compound; system; functional; remark; result
clean Si(001)-(2×1); reaction AsH3(g) → AsH2* + H* (dissociative adsorption) at neighbouring atoms of two dimers in one row (bare Si and bare Si), 2.36 nm² simulation cell; r2SCAN+rVV10; -; "zero-point vibrational energy (ZPVE) correction to the barrier height, measured from the adsorbed state -0.10 eV; zero-point correction to ETS, with the separated reactants as the zero of energy -0.02 eV; zero-point energy correction to the adsorption energy before reaction 0.08 eV"
amorphous SiO2 with a surface OH concentration of 4.1 × 10¹⁴ cm⁻²; "etch step (*O)2Si(OH)2 + H2O(g) + H2O(g) → (*O)Si(OH)3 + *OH + H2O(g) (H2O breaking the Si-O back bond, with a second H2O as the proton's relay; once the site has reacted with 1 H2O), Si site with initial Si-O bond lengths of 1.62, 1.63, 1.63 and 1.64 Å, cleavage of the 1.63 Å bond, 1.45 nm² surface cell"; r2SCAN+rVV10; "one patch of a glass that a learned potential made; one site of one small amorphous model; the surface is metastable, as it has a lower form"; "ZPE correction to Ea (adsorbed state → TS) 0.00 eV; ZPE correction to ETS (referenced to the separated reactants) 0.22 eV; ΔZPE for co-adsorption of both molecules prior to reaction 0.22 eV; zero-point correction ΔE_ZPE to the energy of reaction from isolated reactants to isolated products 0.09 eV"